Computed values

LDA run on BaPbSn2Se6 (P4/mmm) finished: calculated band-gap energy = 0.00 eV
revPBE run on CoNiSi6Ti (P3m1, #156) finished: DOS near E_F (about ±0.2 eV) = 0.262 states/eV per atom